DFT results

When CdI2-type zirconium ditelluride is calculated with r2SCAN+D4, the visible light transmittance of a film 10 nm thick is 59 %, the width of the photon-energy interval showing hyperbolic behaviour is 0.00 eV, the chroma is 21, the lightness L* is 66, the a* value is 13 and the CIELAB b* is 17.
We ran r2SCAN+rVV10 on Li₂Sr₂Ca₂Ge₂Te₄Se₃ in Cm, #8 (remark: without LO-TO splitting) and found that its highest Γ-point phonon frequency is 346 cm-1.
When the (0001) surface plane of RbB₂AsO₆ in R3̄, #148 is calculated with DFT-r2SCAN, the E_surf is 0.46 J m-2.
We ran r2SCAN with independent particles and HSE06's gap, at long wavelengths on Hg2WO4 in P21/c and found that its long-wavelength birefringence in the independent-particle approximation is 0.204 and its n(0) (IPA) is 2.06.
We ran DFT-r2SCAN on HfIr6InB in P4/nmm and found that its mean atomic volume is 14.5 Å^3/atom.
We ran DFT-HSE06 on magnesium copper silver antimonide (Mg₄CuAg₃Sb₄) in I4̄c2, #120 and found that its calculated energy band gap is 0.24 eV.
We ran r2SCAN+rVV10 on the (101̄) surface plane of (BF₃)(PF₃) in P1, #1 and found that its E_surf is 0.11 J m-2.
We ran r2SCAN+rVV10 on the (101̄) surface plane of potassium indium antimonide (KInSb₄) in C2, #5 and found that its E_surf is 0.45 J m-2.